DFT-r2SCAN gives Ag8BrCl in Amm2 a width of the hyperbolic range of photon energy of 1.40 eV, a chroma C* of 12, a lightness L* of 72, a redness a* of 8, a yellowness b* of 9 and a least plasma energy over polarisations of 0.70 eV. DFT-r2SCAN predicts that orthorhombic La2AcPo3 in Immm has a width of the hyperbolic range of photon energy of 0.00 eV, a chroma C* of 22, a lightness L* of 44, a redness a* of 21, a yellowness b* of -6 and a least plasma energy over polarisations of 3.96 eV. DFT-r2SCAN gives orthorhombic K3PtAu3 in Cmcm a width of the hyperbolic range of photon energy of 0.00 eV, a chroma C* of 10, a lightness L* of 73, a redness a* of -3, a yellowness b* of 9 and a least plasma energy over polarisations of 1.72 eV. DFT-r2SCAN gives monoclinic Na3Zr4Se7 in C2/m a width of the hyperbolic range of photon energy of 0.77 eV, a chroma C* of 25, a lightness L* of 64, a redness a* of 7, a yellowness b* of 24 and a least plasma energy over polarisations of 1.01 eV. DFT-r2SCAN gives CdIn in R-3m a width of the hyperbolic range of photon energy of 0.00 eV, a chroma C* of 0.0, a lightness L* of 97, a redness a* of 0.00, a yellowness b* of 0.0 and a least plasma energy over polarisations of 8.62 eV. r²SCAN+rVV10 gives trigonal Pb3BiTe2 in P-3m1 a width of the hyperbolic range of photon energy of 0.00 eV, a chroma C* of 1, a lightness L* of 90, a redness a* of -1, a yellowness b* of 0.0 and a least plasma energy over polarisations of 3.47 eV. DFT-r2SCAN predicts that tetragonal Ba2Pb5Te2 in P4/nmm has a width of the hyperbolic range of photon energy of 0.48 eV, a chroma C* of 2, a lightness L* of 77, a redness a* of -2, a yellowness b* of 0.0 and a least plasma energy over polarisations of 0.17 eV. DFT-r2SCAN gives cubic Co25Ni4 in I-43m a width of the hyperbolic range of photon energy of 0.00 eV, a chroma C* of 3, a lightness L* of 80, a redness a* of 2, a yellowness b* of -2 and a least plasma energy over polarisations of 5.06 eV. DFT-r2SCAN predicts that rhombohedral MnSb7 in R-3m has a width of the hyperbolic range of photon energy of 0.00 eV, a chroma C* of 1, a lightness L* of 94, a redness a* of -1, a yellowness b* of -1 and a least plasma energy over polarisations of 5.42 eV. DFT-r2SCAN gives Mg2Ga4Sn in I4/mmm a width of the hyperbolic range of photon energy of 0.00 eV, a chroma C* of 3, a lightness L* of 87, a redness a* of 0.00, a yellowness b* of -3 and a least plasma energy over polarisations of 2.99 eV. r²SCAN+rVV10 gives monoclinic AlHf3S6 in C2/m a width of the hyperbolic range of photon energy of 0.00 eV, a chroma C* of 28, a lightness L* of 47, a redness a* of 22, a yellowness b* of -17 and a least plasma energy over polarisations of 2.53 eV. DFT-r2SCAN predicts that tetragonal Mg4Hg2Si in P4/mmm has a width of the hyperbolic range of photon energy of 0.47 eV, a chroma C* of 7, a lightness L* of 81, a redness a* of 1, a yellowness b* of -7 and a least plasma energy over polarisations of 2.69 eV. DFT-r2SCAN predicts that L12 Mg3In in Pm-3m has a width of the hyperbolic range of photon energy of 0.00 eV, a chroma C* of 3, a lightness L* of 92, a redness a* of 3, a yellowness b* of -1 and a least plasma energy over polarisations of 7.81 eV. DFT-r2SCAN predicts that tetragonal Mg4Hg2CdGa in I4/mcm has a width of the hyperbolic range of photon energy of 0.00 eV, a chroma C* of 2, a lightness L* of 93, a redness a* of 0.00, a yellowness b* of 2 and a least plasma energy over polarisations of 6.08 eV. r²SCAN+rVV10 gives tetragonal Li3Y4MgSn4Bi4 in P-42m a width of the hyperbolic range of photon energy of 0.12 eV, a chroma C* of 1, a lightness L* of 70, a redness a* of -1, a yellowness b* of -1 and a least plasma energy over polarisations of 1.57 eV. DFT-r2SCAN gives triclinic Mg2Ti8N11 in P-1 a width of the hyperbolic range of photon energy of 0.00 eV, a chroma C* of 2, a lightness L* of 63, a redness a* of -2, a yellowness b* of -1 and a least plasma energy over polarisations of 2.34 eV. DFT-r2SCAN predicts that orthorhombic CoMn2N3 in Imm2 has a width of the hyperbolic range of photon energy of 0.00 eV, a chroma C* of 4, a lightness L* of 75, a redness a* of 0.00, a yellowness b* of -4 and a least plasma energy over polarisations of 2.86 eV. DFT-r2SCAN gives hexagonal ordered Sc1.5Al0.5N in P6_3/mmc a width of the hyperbolic range of photon energy of 0.28 eV, a chroma C* of 13, a lightness L* of 72, a redness a* of 5, a yellowness b* of 12 and a least plasma energy over polarisations of 1.36 eV. DFT-r2SCAN gives SnGeSbP in P4mm a width of the hyperbolic range of photon energy of 0.31 eV, a chroma C* of 2, a lightness L* of 85, a redness a* of -1, a yellowness b* of -2 and a least plasma energy over polarisations of 3.89 eV. r²SCAN+rVV10 gives rhombohedral SnBi8Se in R3m a width of the hyperbolic range of photon energy of 0.00 eV, a chroma C* of 2, a lightness L* of 88, a redness a* of -1, a yellowness b* of -2 and a share of sunlight that a flat surface absorbs of 31 %. DFT-r2SCAN gives tetragonal Mn2Al in I4/mmm a width of the hyperbolic range of photon energy of 0.00 eV, a chroma C* of 4, a lightness L* of 76, a redness a* of -1, a yellowness b* of 4 and a least plasma energy over polarisations of 2.81 eV. DFT-r2SCAN gives Pd2Cu5Be5 in P4/mmm a width of the hyperbolic range of photon energy of 0.00 eV, a chroma C* of 10, a lightness L* of 90, a redness a* of -1, a yellowness b* of 10 and a least plasma energy over polarisations of 7.16 eV. DFT-r2SCAN gives Ba2LaCu3O7 in Pmmm a width of the hyperbolic range of photon energy of 0.09 eV, a chroma C* of 3, a lightness L* of 51, a redness a* of 2, a yellowness b* of -2 and a least plasma energy over polarisations of 0.51 eV. r²SCAN+rVV10 gives cubic BiTe in Fm-3m a width of the hyperbolic range of photon energy of 0.00 eV, a chroma C* of 7, a lightness L* of 90, a redness a* of 7, a yellowness b* of 1 and a least plasma energy over polarisations of 10.19 eV. DFT-r2SCAN gives orthorhombic Sc3Si5 in Fdd2 a width of the hyperbolic range of photon energy of 0.00 eV, a chroma C* of 1, a lightness L* of 78, a redness a* of -1, a yellowness b* of 1 and a least plasma energy over polarisations of 2.71 eV. DFT-r2SCAN predicts that Na4RuSi in P4/nmm has a width of the hyperbolic range of photon energy of 0.00 eV, a chroma C* of 15, a lightness L* of 78, a redness a* of 8, a yellowness b* of 12 and a least plasma energy over polarisations of 2.53 eV. DFT-r2SCAN gives orthorhombic NaLi2Zr3Se4S2 in Fddd a width of the hyperbolic range of photon energy of 0.69 eV, a chroma C* of 5, a lightness L* of 51, a redness a* of 2, a yellowness b* of -5 and a least plasma energy over polarisations of 1.73 eV. DFT-r2SCAN gives TiMoRe2 in R3m a width of the hyperbolic range of photon energy of 0.00 eV, a chroma C* of 2, a lightness L* of 80, a redness a* of 1, a yellowness b* of 2 and a least plasma energy over polarisations of 3.20 eV. DFT-r2SCAN predicts that CuGa2 in Fm-3m has a width of the hyperbolic range of photon energy of 0.00 eV, a chroma C* of 15, a lightness L* of 84, a redness a* of -7, a yellowness b* of -13 and a least plasma energy over polarisations of 9.13 eV. DFT-r2SCAN gives cubic Cu9Al3Si in P-43m a width of the hyperbolic range of photon energy of 0.00 eV, a chroma C* of 3, a lightness L* of 83, a redness a* of 3, a yellowness b* of 1 and a least plasma energy over polarisations of 3.94 eV. DFT-r2SCAN predicts that orthorhombic ordered CaGe0.5Si1.5 in Imm2 has a width of the hyperbolic range of photon energy of 0.00 eV, a chroma C* of 11, a lightness L* of 73, a redness a* of 10, a yellowness b* of 6 and a least plasma energy over polarisations of 3.10 eV. DFT-r2SCAN predicts that Fe7Ni3 in C2/m has a width of the hyperbolic range of photon energy of 0.00 eV, a chroma C* of 3, a lightness L* of 80, a redness a* of 0.00, a yellowness b* of 3 and a least plasma energy over polarisations of 6.13 eV.